Relaxed structures from a DFT study of an Al vacancy near the interface of pseudomorphic Al0.5Ga0.5N on GaN(0001)

They can include metastable forms and reference structures, such as a clean host or a free molecule. Learned potentials proposed many of the starting structures, and made any amorphous part.

A periodic cell (Al39Ga120N160, charge +2, net moment 1 μB), relaxed in r2SCAN:
319
Lattice="12.7344 0 0 0 11.0283 0 0 0 25.6158" pbc="T T T"
N 3.169 1.821 0.686
N 6.355 1.825 0.726
N 9.532 1.824 0.681
N 12.72 1.827 0.731
N 1.574 4.582 0.69
N 4.762 4.584 0.726
N 7.941 4.589 0.668
N 11.128 4.585 0.731
N 3.171 7.339 0.722
N 6.351 7.337 0.655
N 9.529 7.338 0.71
N 12.714 7.34 0.685
N 1.578 10.098 0.73
N 4.768 10.089 0.657
N 7.938 10.092 0.699
N 11.123 10.096 0.68
Ga 4.758 0.897 1.34
Ga 11.121 0.904 1.348
Ga 3.163 3.659 1.349
Ga 9.527 3.662 1.344
Ga 1.571 6.419 1.348
Ga 7.934 6.42 1.343
Ga 3.179 9.182 1.349
Ga 6.347 9.171 1.337
Ga 9.536 9.181 1.346
Ga 12.713 9.177 1.349
Ga 1.582 0.91 1.361
Ga 7.949 0.903 1.351
Ga 6.359 3.667 1.353
Ga 12.724 3.667 1.364
Ga 4.767 6.425 1.353
Ga 11.129 6.427 1.358
N 1.583 0.913 3.308
N 4.764 0.907 3.293
N 7.951 0.908 3.3
N 11.13 0.91 3.3
N 3.173 3.667 3.3
N 6.36 3.67 3.302
N 9.536 3.668 3.296
N 12.724 3.67 3.31
N 1.58 6.426 3.299
N 4.769 6.427 3.301
N 7.945 6.425 3.294
N 11.131 6.428 3.305
N 3.178 9.184 3.299
N 6.356 9.179 3.29
N 9.54 9.182 3.296
N 12.721 9.182 3.3
Ga 3.177 1.83 3.939
Ga 6.357 1.829 3.933
Ga 9.54 1.831 3.938
Ga 12.724 1.83 3.939
Ga 1.584 4.589 3.942
Ga 4.766 4.588 3.936
Ga 7.949 4.589 3.941
Ga 11.13 4.588 3.939
Ga 3.175 7.346 3.935
Ga 6.358 7.345 3.941
Ga 9.538 7.346 3.937
Ga 12.725 7.346 3.941
Ga 1.583 10.101 3.935
Ga 4.768 10.101 3.938
Ga 7.948 10.099 3.935
Ga 11.131 10.102 3.939
N 3.18 1.835 5.894
N 6.362 1.836 5.89
N 9.545 1.837 5.894
N 12.73 1.835 5.895
N 1.588 4.593 5.895
N 4.772 4.593 5.893
N 7.954 4.594 5.896
N 11.136 4.593 5.896
N 3.18 7.349 5.891
N 6.364 7.349 5.896
N 9.545 7.349 5.894
N 12.729 7.349 5.896
N 1.588 10.106 5.891
N 4.772 10.106 5.893
N 7.954 10.105 5.892
N 11.137 10.106 5.894
Ga 1.588 0.916 6.525
Ga 4.772 0.917 6.525
Ga 7.954 0.917 6.523
Ga 11.138 0.917 6.524
Ga 3.18 3.674 6.526
Ga 6.363 3.674 6.527
Ga 9.546 3.675 6.528
Ga 12.73 3.674 6.527
Ga 1.589 6.431 6.526
Ga 4.771 6.431 6.527
Ga 7.955 6.431 6.53
Ga 11.137 6.432 6.528
Ga 3.179 9.188 6.525
Ga 6.363 9.188 6.527
Ga 9.546 9.187 6.527
Ga 12.731 9.188 6.525
N 1.593 0.921 8.486
N 4.776 0.922 8.483
N 7.958 0.922 8.484
N 11.144 0.922 8.482
N 0.002 3.679 8.488
N 3.185 3.68 8.485
N 6.368 3.68 8.49
N 9.55 3.68 8.489
N 1.594 6.435 8.484
N 4.777 6.436 8.49
N 7.96 6.436 8.492
N 11.143 6.437 8.492
N 0.003 9.193 8.483
N 3.184 9.192 8.485
N 6.367 9.191 8.488
N 9.552 9.191 8.49
Ga 0.002 1.84 9.113
Ga 3.185 1.843 9.112
Ga 6.366 1.84 9.113
Ga 9.553 1.84 9.108
Ga 1.596 4.6 9.115
Ga 4.774 4.597 9.115
Ga 7.96 4.599 9.118
Ga 11.145 4.596 9.113
Ga 0.007 7.356 9.111
Ga 3.184 7.355 9.114
Ga 6.369 7.355 9.117
Ga 9.551 7.354 9.119
Ga 1.594 10.112 9.115
Ga 4.774 10.113 9.111
Ga 7.958 10.113 9.11
Ga 11.148 10.113 9.108
N 0.006 1.845 11.078
N 6.368 1.845 11.078
N 9.559 1.846 11.07
N 3.19 1.85 11.074
N 1.603 4.606 11.079
N 4.777 4.602 11.081
N 7.964 4.606 11.093
N 11.149 4.6 11.08
N 0.015 7.36 11.076
N 3.189 7.358 11.078
N 6.377 7.36 11.089
N 9.555 7.356 11.096
N 1.599 10.114 11.08
N 4.779 10.118 11.072
N 7.963 10.118 11.075
N 11.155 10.119 11.07
Ga 1.601 0.926 11.697
Ga 4.775 0.926 11.705
Ga 7.965 0.931 11.692
Ga 11.15 0.927 11.702
Ga 0.013 3.683 11.696
Ga 3.188 3.683 11.714
Ga 6.364 3.681 11.699
Ga 9.561 3.678 11.699
Ga 1.604 6.441 11.716
Ga 4.777 6.439 11.697
Ga 7.961 6.441 11.711
Ga 11.163 6.438 11.688
Ga 0.009 9.197 11.707
Ga 3.191 9.194 11.703
Ga 6.369 9.207 11.699
Ga 9.561 9.21 11.683
N 9.599 9.234 13.649
N 1.635 0.948 13.657
N 4.748 0.914 13.677
N 11.125 0.916 13.678
N 7.999 0.954 13.651
N 0.047 3.708 13.659
N 3.169 3.676 13.695
N 6.395 3.703 13.669
N 9.535 3.667 13.681
N 1.587 6.429 13.698
N 7.94 6.431 13.749
N 4.815 6.462 13.662
N 11.205 6.46 13.659
N 3.225 9.208 13.666
N 6.343 9.198 13.671
N 12.718 9.182 13.683
Al 9.564 1.843 14.247
Al 7.967 4.568 14.218
Al 6.341 7.4 14.227
Ga 9.611 7.392 14.204
Al 11.167 10.13 14.247
Ga 6.37 1.838 14.264
Ga 0.017 1.851 14.261
Al 3.193 1.852 14.256
Al 1.606 4.609 14.262
Ga 4.781 4.619 14.29
Ga 11.162 4.601 14.259
Al 0.032 7.368 14.258
Ga 3.209 7.361 14.298
Ga 1.609 10.122 14.267
Al 4.778 10.127 14.256
Ga 7.968 10.131 14.259
N 4.742 10.106 16.141
N 11.132 10.106 16.149
N 3.157 1.842 16.155
N 9.53 1.84 16.151
N 0.042 1.873 16.227
N 6.402 1.865 16.229
N 1.571 4.594 16.165
N 7.934 4.579 16.168
N 11.182 4.627 16.233
N -0.001 7.344 16.165
N 6.348 7.381 16.161
N 9.614 7.391 16.235
N 1.638 10.135 16.234
N 8.017 10.149 16.209
N 4.823 4.655 16.281
Ga 7.971 6.464 16.349
N 3.277 7.365 16.294
Al 1.606 0.934 16.786
Ga 4.763 0.919 16.794
Al 7.973 0.936 16.787
Ga 11.152 0.934 16.778
Al 0.021 3.69 16.79
Ga 3.181 3.685 16.799
Al 6.36 3.672 16.788
Ga 9.57 3.677 16.782
Ga 1.624 6.439 16.806
Al 11.185 6.441 16.772
Ga 0.014 9.203 16.792
Al 3.209 9.208 16.8
Al 9.568 9.235 16.764
Al 4.865 6.469 16.875
Ga 6.373 9.251 16.858
N 11.127 0.931 18.745
N 1.616 0.951 18.684
N 8.023 0.988 18.681
N 0.033 3.72 18.691
N 6.368 3.659 18.683
N 11.211 6.459 18.679
N 3.217 9.221 18.695
N 9.609 9.26 18.664
N 6.331 9.411 18.714
N 4.694 0.941 18.752
N 3.138 3.675 18.763
N 9.519 3.688 18.754
N 1.621 6.429 18.774
N 12.708 9.18 18.76
N 4.973 6.47 18.905
Al 3.153 1.846 19.335
Ga 6.347 1.762 19.32
Al 9.568 1.822 19.329
Ga 0.018 1.862 19.333
Al 1.588 4.606 19.344
Ga 11.162 4.602 19.349
Al 0.069 7.368 19.331
Ga 1.606 10.131 19.334
Al 4.773 10.134 19.306
Ga 7.934 10.132 19.306
Al 11.177 10.165 19.324
Al 7.905 4.272 19.43
Ga 4.765 4.521 19.385
Ga 3.225 7.413 19.391
Ga 9.881 7.573 19.416
N 6.247 6.763 19.577
N 6.203 7.133 20.966
N 3.119 1.798 21.224
N 9.504 1.808 21.216
N 7.902 4.53 21.229
N 1.532 4.566 21.23
N 12.666 7.323 21.213
N 4.697 10.078 21.204
N 11.086 10.078 21.208
N 0.014 1.849 21.291
N 6.381 1.831 21.281
N 4.764 4.547 21.317
N 11.155 4.603 21.294
N 3.167 7.361 21.323
N 9.544 7.353 21.257
N 1.598 10.118 21.291
N 7.975 10.106 21.27
Ga 6.317 9.179 21.738
Ga 7.903 6.39 21.803
Al 1.573 0.906 21.875
Ga 4.738 0.897 21.868
Al 7.946 0.904 21.863
Ga 11.124 0.905 21.875
Ga 3.125 3.629 21.893
Al 6.324 3.631 21.901
Ga 9.553 3.639 21.897
Al 12.726 3.663 21.879
Ga 1.541 6.412 21.887
Al 4.671 6.358 21.867
Al 11.143 6.408 21.886
Al 3.158 9.189 21.879
Al 9.528 9.211 21.875
Ga 12.708 9.18 21.873
N 7.977 0.919 23.748
N 4.792 6.432 23.733
N 7.89 6.401 23.748
N 6.309 9.12 23.722
N 9.57 9.192 23.747
N 1.606 0.926 23.762
N 4.724 0.88 23.816
N 11.089 0.884 23.82
N 3.124 3.637 23.835
N 9.497 3.641 23.826
N 0.013 3.684 23.764
N 6.383 3.674 23.768
N 1.53 6.398 23.83
N 11.152 6.442 23.757
N 3.193 9.197 23.76
N 12.678 9.157 23.82
Al 3.161 1.814 24.414
Ga 6.355 1.813 24.404
Al 9.527 1.814 24.41
Ga 12.722 1.827 24.407
Al 1.566 4.578 24.419
Ga 4.757 4.575 24.405
Al 7.933 4.578 24.396
Ga 11.132 4.583 24.412
Ga 3.165 7.345 24.397
Al 6.338 7.331 24.381
Ga 9.527 7.341 24.387
Al 12.709 7.342 24.415
Ga 1.576 10.101 24.405
Al 4.757 10.081 24.376
Ga 7.932 10.083 24.367
Al 11.122 10.094 24.408

A periodic cell (Al39Ga120N160, charge +1, net moment 2 μB), relaxed in r2SCAN:
319
Lattice="12.7344 0 0 0 11.0283 0 0 0 25.6158" pbc="T T T"
N 3.165 1.826 0.686
N 6.352 1.831 0.722
N 9.529 1.83 0.672
N 12.716 1.83 0.727
N 1.57 4.585 0.687
N 4.76 4.588 0.723
N 7.938 4.594 0.661
N 11.123 4.589 0.717
N 3.164 7.344 0.726
N 6.344 7.342 0.66
N 9.523 7.341 0.701
N 12.706 7.343 0.677
N 1.573 10.101 0.73
N 4.761 10.096 0.666
N 7.936 10.097 0.7
N 11.116 10.098 0.672
Ga 4.755 0.904 1.34
Ga 7.947 0.909 1.344
Ga 11.117 0.907 1.338
Ga 3.16 3.663 1.345
Ga 6.358 3.672 1.349
Ga 9.525 3.667 1.334
Ga 1.562 6.423 1.343
Ga 7.931 6.423 1.337
Ga 11.122 6.429 1.347
Ga 6.344 9.177 1.337
Ga 9.533 9.182 1.341
Ga 12.706 9.179 1.341
Ga 1.578 0.914 1.359
Ga 12.718 3.671 1.355
Ga 4.761 6.428 1.352
Ga 3.172 9.187 1.351
N 1.583 0.916 3.308
N 4.764 0.912 3.296
N 7.95 0.912 3.297
N 11.129 0.913 3.294
N 3.172 3.671 3.299
N 6.36 3.673 3.3
N 9.536 3.671 3.291
N 12.723 3.673 3.306
N 1.578 6.428 3.298
N 4.767 6.43 3.302
N 7.944 6.428 3.291
N 11.129 6.431 3.299
N 3.176 9.187 3.302
N 6.355 9.183 3.291
N 9.539 9.185 3.294
N 12.72 9.184 3.296
Ga 3.176 1.834 3.942
Ga 6.358 1.832 3.934
Ga 9.54 1.834 3.936
Ga 12.722 1.833 3.938
Ga 1.582 4.591 3.941
Ga 4.766 4.59 3.937
Ga 7.95 4.592 3.939
Ga 11.129 4.591 3.935
Ga 3.172 7.348 3.937
Ga 6.357 7.349 3.941
Ga 9.538 7.348 3.935
Ga 12.723 7.348 3.939
Ga 1.581 10.104 3.937
Ga 4.767 10.105 3.941
Ga 7.948 10.103 3.934
Ga 11.131 10.105 3.937
N 3.184 1.838 5.897
N 6.365 1.838 5.892
N 9.548 1.838 5.892
N 12.732 1.837 5.894
N 1.591 4.595 5.897
N 4.774 4.595 5.894
N 7.957 4.595 5.894
N 11.139 4.595 5.892
N 3.182 7.351 5.894
N 6.365 7.352 5.895
N 9.547 7.351 5.891
N 12.732 7.351 5.895
N 1.59 10.107 5.894
N 4.774 10.108 5.896
N 7.956 10.108 5.891
N 11.139 10.108 5.893
Ga 1.591 0.918 6.53
Ga 4.775 0.919 6.533
Ga 7.957 0.918 6.53
Ga 11.14 0.919 6.528
Ga 3.184 3.677 6.533
Ga 6.365 3.676 6.532
Ga 9.549 3.676 6.53
Ga 12.733 3.676 6.53
Ga 1.592 6.433 6.532
Ga 4.774 6.432 6.533
Ga 7.957 6.433 6.532
Ga 11.14 6.433 6.53
Ga -0.001 9.19 6.529
Ga 3.183 9.189 6.532
Ga 6.366 9.19 6.532
Ga 9.548 9.19 6.53
N 1.6 0.922 8.49
N 4.783 0.922 8.491
N 7.963 0.922 8.491
N 11.149 0.923 8.485
N 0.008 3.68 8.49
N 3.193 3.681 8.491
N 6.373 3.681 8.492
N 9.556 3.681 8.487
N 1.601 6.437 8.489
N 4.783 6.436 8.492
N 7.965 6.436 8.489
N 11.15 6.436 8.49
N 0.008 9.193 8.486
N 3.192 9.192 8.493
N 6.373 9.193 8.489
N 9.556 9.193 8.489
Ga 0.007 1.841 9.12
Ga 3.193 1.844 9.123
Ga 6.373 1.844 9.126
Ga 9.559 1.843 9.119
Ga 1.602 4.6 9.124
Ga 4.783 4.6 9.131
Ga 7.966 4.599 9.124
Ga 11.149 4.598 9.123
Ga 0.011 7.356 9.121
Ga 3.193 7.354 9.129
Ga 6.376 7.356 9.125
Ga 9.557 7.354 9.123
Ga 1.6 10.112 9.123
Ga 4.785 10.113 9.126
Ga 7.964 10.112 9.124
Ga 11.151 10.113 9.116
N 0.014 1.843 11.081
N 9.567 1.848 11.077
N 3.202 1.851 11.083
N 6.378 1.851 11.09
N 1.613 4.605 11.084
N 4.792 4.607 11.097
N 7.974 4.604 11.085
N 11.155 4.599 11.085
N 0.023 7.358 11.08
N 3.204 7.355 11.092
N 6.386 7.36 11.084
N 9.564 7.355 11.084
N 1.608 10.114 11.085
N 4.794 10.116 11.087
N 7.969 10.114 11.087
N 11.161 10.117 11.074
Ga 1.61 0.928 11.707
Ga 4.789 0.927 11.72
Ga 7.974 0.929 11.704
Ga 11.156 0.925 11.712
Ga 0.02 3.684 11.706
Ga 3.203 3.686 11.728
Ga 6.384 3.69 11.726
Ga 9.562 3.684 11.721
Ga 1.613 6.441 11.726
Ga 4.8 6.445 11.729
Ga 7.973 6.44 11.726
Ga 11.163 6.441 11.706
Ga 0.015 9.196 11.715
Ga 3.201 9.195 11.715
Ga 6.381 9.191 11.73
Ga 9.569 9.197 11.704
N 1.648 0.949 13.665
N 4.765 0.913 13.691
N 11.133 0.911 13.681
N 8.008 0.953 13.659
N 0.06 3.704 13.663
N 3.186 3.678 13.706
N 6.42 3.717 13.694
N 9.538 3.673 13.695
N 1.599 6.429 13.703
N 7.955 6.427 13.698
N 4.848 6.471 13.698
N 11.204 6.461 13.664
N 3.237 9.21 13.676
N 6.36 9.174 13.708
N 9.607 9.216 13.658
N 12.728 9.182 13.685
Ga 0.022 1.847 14.271
Al 9.573 1.848 14.256
Al 3.207 1.853 14.268
Ga 6.389 1.851 14.279
Al 1.618 4.607 14.271
Ga 4.802 4.624 14.313
Al 7.987 4.619 14.288
Ga 11.172 4.604 14.268
Al 0.032 7.364 14.261
Ga 3.225 7.361 14.308
Al 6.416 7.36 14.312
Ga 9.578 7.36 14.275
Ga 1.615 10.12 14.275
Al 4.795 10.121 14.265
Ga 7.988 10.125 14.265
Al 11.166 10.118 14.256
N 3.17 1.844 16.168
N 9.543 1.826 16.153
N 0.05 1.863 16.233
N 6.415 1.875 16.245
N 1.587 4.589 16.171
N 7.962 4.601 16.201
N 11.205 4.617 16.23
N 0.012 7.342 16.16
N 6.422 7.342 16.248
N 9.63 7.381 16.232
N 1.645 10.137 16.239
N 4.755 10.107 16.157
N 8.024 10.148 16.217
N 11.137 10.098 16.154
N 4.836 4.667 16.306
N 3.28 7.372 16.3
Al 1.614 0.934 16.794
Ga 4.782 0.93 16.801
Al 7.987 0.935 16.789
Ga 11.157 0.918 16.793
Al 0.031 3.683 16.794
Ga 3.2 3.694 16.813
Al 6.398 3.697 16.803
Ga 9.585 3.67 16.785
Ga 1.62 6.438 16.808
Al 11.192 6.439 16.781
Ga 0.015 9.195 16.796
Al 3.21 9.212 16.805
Ga 6.393 9.218 16.792
Al 9.579 9.205 16.776
Al 4.872 6.49 16.882
Ga 8.048 6.44 16.957
N 1.63 0.952 18.691
N 8.018 0.967 18.685
N 0.056 3.693 18.692
N 6.423 3.718 18.701
N 11.204 6.442 18.675
N 3.209 9.227 18.703
N 9.582 9.183 18.674
N 6.332 9.494 18.678
N 11.122 0.882 18.757
N 4.726 0.953 18.764
N 9.567 3.634 18.75
N 3.171 3.695 18.779
N 1.575 6.422 18.773
N 12.708 9.171 18.758
N 4.916 6.524 18.933
Ga 9.498 7.28 19.216
Ga 0.007 1.839 19.331
Ga 6.385 1.826 19.327
Al 9.573 1.819 19.328
Al 3.166 1.86 19.337
Al 8.011 4.505 19.306
Al 1.591 4.6 19.344
Ga 11.179 4.599 19.32
Al 12.723 7.356 19.328
Ga 1.581 10.133 19.334
Ga 8.005 10.131 19.318
Al 11.137 10.084 19.321
Al 4.725 10.163 19.336
Ga 4.809 4.556 19.4
Ga 3.128 7.416 19.387
N 5.906 7.331 19.596
N 6.123 7.244 20.997
N 3.12 1.804 21.227
N 9.499 1.804 21.218
N 1.532 4.566 21.232
N 7.899 4.561 21.175
N 9.512 7.342 21.211
N 12.655 7.326 21.217
N 4.693 10.086 21.218
N 11.078 10.072 21.211
N 0.01 1.846 21.293
N 6.384 1.841 21.286
N 4.769 4.562 21.331
N 11.155 4.602 21.281
N 3.144 7.367 21.322
N 1.592 10.122 21.295
N 7.962 10.103 21.274
Ga 7.918 6.396 21.787
Al 11.103 6.423 21.836
Ga 6.311 9.194 21.791
Al 9.525 9.169 21.831
Al 1.568 0.911 21.872
Ga 4.742 0.915 21.869
Al 7.946 0.906 21.859
Ga 11.117 0.896 21.863
Ga 3.126 3.636 21.89
Al 6.351 3.652 21.871
Ga 9.539 3.653 21.857
Al 12.715 3.665 21.869
Ga 1.516 6.414 21.883
Al 4.646 6.363 21.881
Al 3.146 9.194 21.883
Ga 12.696 9.177 21.865
N 7.972 0.921 23.747
N 4.777 6.44 23.744
N 7.867 6.408 23.743
N 11.137 6.447 23.732
N 9.561 9.19 23.726
N 1.604 0.93 23.762
N 4.72 0.888 23.819
N 11.084 0.887 23.816
N 3.12 3.642 23.836
N 9.487 3.649 23.805
N 0.009 3.687 23.759
N 6.384 3.681 23.753
N 1.521 6.401 23.831
N 6.301 9.135 23.753
N 3.188 9.203 23.765
N 12.673 9.16 23.818
Al 3.156 1.82 24.411
Ga 6.354 1.824 24.394
Al 9.524 1.823 24.394
Ga 12.714 1.83 24.397
Al 1.558 4.581 24.413
Ga 4.758 4.577 24.397
Al 7.928 4.585 24.383
Ga 11.121 4.592 24.386
Ga 3.15 7.35 24.4
Al 6.327 7.337 24.386
Ga 9.517 7.344 24.368
Al 12.693 7.342 24.399
Ga 1.565 10.105 24.401
Al 4.749 10.092 24.386
Ga 7.938 10.088 24.364
Al 11.111 10.094 24.392

A periodic cell (Al39Ga120N160, charge -3), relaxed in r2SCAN:
319
Lattice="12.7344 0 0 0 11.0283 0 0 0 25.6158" pbc="T T T"
N 6.36 7.348 0.584
N 3.173 1.835 0.689
N 6.365 1.832 0.73
N 9.549 1.833 0.688
N 12.732 1.839 0.733
N 1.584 4.592 0.687
N 4.771 4.58 0.741
N 7.955 4.577 0.69
N 11.142 4.595 0.731
N 12.727 7.349 0.69
N 3.169 7.356 0.743
N 9.557 7.356 0.735
N 1.585 10.11 0.735
N 4.757 10.113 0.691
N 7.966 10.113 0.734
N 11.14 10.107 0.688
Ga 1.592 0.919 1.343
Ga 4.766 0.913 1.327
Ga 7.959 0.917 1.339
Ga 11.133 0.913 1.329
Ga 0 3.679 1.341
Ga 3.173 3.672 1.331
Ga 6.369 3.673 1.338
Ga 9.542 3.672 1.328
Ga 1.582 6.428 1.332
Ga 4.8 6.447 1.285
Ga 7.926 6.441 1.267
Ga 11.14 6.435 1.341
Ga 3.183 9.193 1.342
Ga 6.358 9.158 1.267
Ga 9.551 9.191 1.338
Ga 12.724 9.184 1.33
N 1.589 0.918 3.306
N 4.769 0.918 3.297
N 7.957 0.919 3.304
N 11.137 0.916 3.298
N 3.175 3.672 3.299
N 6.366 3.673 3.304
N 9.547 3.672 3.297
N 12.732 3.674 3.305
N 1.584 6.428 3.3
N 4.776 6.434 3.277
N 7.95 6.431 3.267
N 11.142 6.431 3.306
N 3.179 9.191 3.306
N 6.361 9.184 3.267
N 9.551 9.19 3.303
N 12.728 9.187 3.299
Ga 3.182 1.836 3.928
Ga 6.363 1.837 3.922
Ga 9.547 1.836 3.927
Ga 12.729 1.835 3.925
Ga 1.588 4.593 3.929
Ga 4.772 4.6 3.909
Ga 7.955 4.601 3.912
Ga 11.138 4.593 3.924
Ga 3.186 7.346 3.91
Ga 9.538 7.346 3.909
Ga 6.365 7.351 3.904
Ga 12.731 7.35 3.929
Ga 1.588 10.106 3.925
Ga 4.779 10.103 3.913
Ga 7.948 10.102 3.908
Ga 11.138 10.107 3.928
N 3.18 1.836 5.888
N 6.364 1.836 5.885
N 9.548 1.836 5.887
N 12.731 1.836 5.887
N 1.588 4.593 5.889
N 4.772 4.595 5.877
N 7.957 4.595 5.878
N 11.14 4.593 5.886
N 3.181 7.349 5.878
N 9.546 7.349 5.877
N 6.364 7.35 5.873
N 12.731 7.351 5.889
N 1.588 10.108 5.887
N 4.774 10.107 5.879
N 7.954 10.106 5.876
N 11.14 10.108 5.888
Ga 1.588 0.917 6.521
Ga 4.773 0.915 6.515
Ga 7.955 0.915 6.515
Ga 11.139 0.918 6.521
Ga 3.183 3.676 6.517
Ga 6.364 3.676 6.512
Ga 9.546 3.676 6.516
Ga 12.73 3.674 6.522
Ga 1.591 6.433 6.517
Ga 4.774 6.432 6.511
Ga 7.954 6.433 6.511
Ga 11.136 6.432 6.517
Ga 3.183 9.187 6.513
Ga 6.365 9.187 6.511
Ga 9.544 9.187 6.513
Ga 12.731 9.189 6.52
N 1.588 0.918 8.477
N 4.772 0.917 8.47
N 7.956 0.917 8.472
N 11.14 0.918 8.475
N 3.182 3.675 8.472
N 6.364 3.675 8.47
N 9.548 3.675 8.471
N 12.731 3.674 8.477
N 1.59 6.432 8.472
N 4.773 6.432 8.469
N 7.956 6.432 8.467
N 11.139 6.431 8.474
N 3.181 9.188 8.471
N 6.365 9.188 8.466
N 9.547 9.188 8.471
N 12.732 9.189 8.474
Ga 3.183 1.837 9.114
Ga 6.364 1.836 9.112
Ga 9.548 1.838 9.114
Ga 12.731 1.836 9.12
Ga 1.591 4.595 9.114
Ga 4.773 4.594 9.114
Ga 7.957 4.596 9.111
Ga 11.138 4.593 9.117
Ga 3.182 7.35 9.114
Ga 9.546 7.35 9.114
Ga 6.366 7.351 9.11
Ga 12.733 7.351 9.114
Ga 1.589 10.107 9.116
Ga 4.775 10.108 9.111
Ga 7.954 10.106 9.114
Ga 11.14 10.108 9.113
N 3.184 1.838 11.061
N 6.363 1.834 11.062
N 9.551 1.838 11.061
N 12.73 1.837 11.071
N 1.592 4.595 11.061
N 4.771 4.593 11.064
N 7.96 4.596 11.058
N 11.139 4.593 11.068
N 3.18 7.349 11.064
N 9.546 7.349 11.064
N 0 7.353 11.061
N 6.368 7.352 11.055
N 1.587 10.108 11.066
N 4.777 10.11 11.057
N 7.954 10.107 11.063
N 11.143 10.11 11.06
Ga 1.593 0.919 11.711
Ga 4.773 0.916 11.72
Ga 7.957 0.918 11.71
Ga 11.138 0.917 11.721
Ga 0 3.678 11.714
Ga 3.181 3.675 11.721
Ga 6.367 3.674 11.707
Ga 9.546 3.675 11.721
Ga 1.589 6.431 11.72
Ga 4.778 6.434 11.711
Ga 7.953 6.432 11.723
Ga 11.141 6.434 11.711
Ga 3.184 9.19 11.706
Ga 6.364 9.186 11.722
Ga 9.549 9.19 11.708
Ga 12.731 9.188 11.72
N 7.99 0.938 13.647
N 6.4 3.69 13.641
N 4.809 6.452 13.646
N 11.174 6.451 13.649
N 3.213 9.211 13.64
N 9.584 9.21 13.642
N 1.623 0.938 13.653
N 4.743 0.902 13.671
N 11.111 0.901 13.676
N 0.031 3.696 13.656
N 3.149 3.657 13.672
N 9.52 3.658 13.672
N 1.559 6.414 13.671
N 7.926 6.414 13.669
N 6.335 9.17 13.669
N 12.703 9.172 13.674
Ga 0.001 1.84 14.291
Al 3.185 1.839 14.28
Ga 6.369 1.838 14.295
Al 9.546 1.838 14.277
Al 1.595 4.598 14.281
Ga 4.781 4.596 14.291
Al 7.955 4.596 14.279
Ga 11.14 4.599 14.295
Al 0 7.35 14.277
Ga 3.188 7.355 14.29
Al 6.368 7.352 14.296
Ga 9.547 7.354 14.297
Ga 1.597 10.108 14.29
Al 4.776 10.106 14.278
Ga 7.959 10.107 14.297
Al 11.139 10.107 14.274
N 7.92 4.561 16.146
N 4.729 10.09 16.145
N 3.147 1.82 16.159
N 6.396 1.844 16.237
N 9.52 1.818 16.157
N 0.029 1.861 16.238
N 1.561 4.581 16.163
N 4.811 4.597 16.216
N 11.17 4.616 16.238
N 6.333 7.331 16.164
N 12.704 7.334 16.157
N 3.207 7.381 16.215
N 9.588 7.38 16.22
N 1.617 10.13 16.235
N 8.003 10.126 16.22
N 11.116 10.094 16.157
Al 1.599 0.925 16.815
Ga 4.766 0.897 16.833
Al 7.964 0.909 16.825
Ga 11.129 0.915 16.819
Al 0.006 3.689 16.818
Ga 3.188 3.68 16.839
Al 6.374 3.677 16.818
Ga 9.527 3.678 16.833
Ga 1.598 6.439 16.838
Al 11.138 6.446 16.824
Al 3.196 9.192 16.815
Al 9.551 9.19 16.813
Ga 12.726 9.182 16.819
Al 4.786 6.436 16.863
Ga 7.931 6.434 16.898
Ga 6.357 9.165 16.897
N 4.612 6.334 18.646
N 1.613 0.931 18.704
N 8.023 0.972 18.704
N 0.033 3.697 18.705
N 6.404 3.682 18.702
N 8.136 6.285 18.73
N 11.216 6.463 18.702
N 3.208 9.219 18.701
N 9.599 9.218 18.697
N 6.33 9.418 18.73
N 4.707 0.94 18.779
N 11.123 0.889 18.773
N 3.119 3.63 18.78
N 9.553 3.616 18.778
N 1.528 6.424 18.781
N 12.703 9.175 18.773
Ga 0.006 1.846 19.339
Al 3.16 1.843 19.345
Ga 6.374 1.834 19.329
Al 9.559 1.827 19.345
Al 1.592 4.607 19.334
Ga 4.79 4.631 19.335
Al 7.968 4.595 19.331
Ga 11.139 4.617 19.329
Ga 3.232 7.343 19.337
Ga 9.532 7.343 19.326
Al 12.732 7.351 19.343
Ga 1.605 10.105 19.341
Al 4.784 10.116 19.333
Ga 7.944 10.103 19.326
Al 11.134 10.097 19.34
N 3.133 1.816 21.244
N 9.527 1.813 21.243
N 7.93 4.549 21.237
N 1.552 4.578 21.238
N 12.699 7.337 21.242
N 4.721 10.104 21.238
N 11.111 10.088 21.239
N 0.029 1.857 21.309
N 6.397 1.851 21.308
N 4.801 4.596 21.315
N 11.175 4.616 21.306
N 3.201 7.375 21.316
N 9.601 7.377 21.304
N 1.618 10.127 21.312
N 8.007 10.141 21.304
Ga 7.962 6.422 21.822
N 6.336 7.334 21.793
Ga 6.361 9.198 21.822
Al 1.592 0.918 21.869
Ga 4.762 0.914 21.86
Al 7.965 0.919 21.861
Ga 11.133 0.909 21.866
Al 0.002 3.683 21.862
Ga 3.175 3.672 21.861
Al 6.369 3.68 21.862
Ga 9.541 3.67 21.861
Ga 1.586 6.435 21.862
Al 4.767 6.426 21.875
Al 11.144 6.441 21.863
Al 3.193 9.188 21.867
Al 9.546 9.188 21.861
Ga 12.725 9.183 21.866
N 1.617 0.933 23.773
N 4.727 0.914 23.835
N 11.11 0.892 23.836
N 8 0.952 23.768
N 3.128 3.641 23.835
N 9.528 3.642 23.835
N 0.031 3.692 23.768
N 6.4 3.695 23.773
N 1.536 6.409 23.836
N 4.715 6.398 23.804
N 7.996 6.366 23.849
N 11.187 6.451 23.769
N 3.213 9.21 23.776
N 9.587 9.211 23.77
N 12.696 9.168 23.837
N 6.328 9.256 23.849
Al 6.36 7.348 24.085
Ga 0 1.839 24.385
Al 3.17 1.835 24.395
Ga 6.369 1.84 24.377
Al 9.55 1.833 24.394
Al 1.583 4.593 24.392
Ga 4.763 4.58 24.393
Al 7.965 4.585 24.394
Ga 11.142 4.599 24.38
Ga 3.167 7.348 24.395
Ga 9.555 7.346 24.382
Al 12.725 7.347 24.395
Ga 1.594 10.106 24.386
Al 4.771 10.12 24.396
Ga 7.957 10.119 24.381
Al 11.134 10.101 24.395
